Computed values

| Crystal | Space group | System | Functional | Remark | Result |
|---|---|---|---|---|---|
| BaO | P4/nmm, tetragonal | lattice fixed to that of PbO | rev-vdW-DF2 | doubtful | hole conductivity effective mass (directional harmonic mean) 1.523 m0 |
| Pt3CoSi4 | Pm | - | PET-OMat-S (machine-learned potential) | - | softest optical mode frequency at q = 0 (negative if unstable) 50.96 cm⁻¹ |